DFT results

DFT-PBEsol predicts that the lanthanum nickel manganese sulfide La2NiMnS6 (space group Fm-3m, #225) (under 5 GPa) has a density of states within about 0.2 eV of the Fermi level of 0.318 states/eV per atom, a spin polarisation near the Fermi level of -12.56 % and a largest spin moment on one atom of 2.788 μB.

vdW-DF-cx gives the gallium nitride GaN (B4-type starting model) (remark: doubtful: it includes the strain energy of another functional's geometry) a formation energy of -0.74 eV/atom. When it is measured, the formation enthalpy is -0.817 eV/atom (N2 equilibrium pressure).